Computed values

At the HSE06 on r2SCAN+rVV10 geometries level, rock salt Al0.83Sc0.17N with compensating vacancies on 2.08% of the cation sites and compensating vacancies on 2.08% of the N sites (fully relaxed, single Al39Sc8N47 SQS) (remark: this method missed its lab check) shows a computed VBM–CBM gap (counting any defect levels) of 2.52 eV.
At the hybrid DFT (HSE06) level, polar orthorhombic (Pca21) Hf0.5Zr0.5O2 with Gd on 12.5% of the cation sites, Ti on 6.25% of the cation sites and compensating vacancies on 3.12% of the O sites (stress-free, one quasi-random Hf13Zr13Gd4Ti2O62 cell) (remark: not checked against measurements; the polar phase is strongly distorted; 4f levels left out) shows a computed VBM–CBM gap (counting any defect levels) of 4.68 eV.